Computed values

## B2Al2NP3 in C2
HSE06 results
mean interatomic distance between phosphorus and its 2 nearest neighbouring atoms: 2.017 angstrom

## Sr3Al2P4 in C2/c
r2SCAN results
mean interatomic distance between phosphorus and its 2 nearest neighbouring atoms: 2.407 angstrom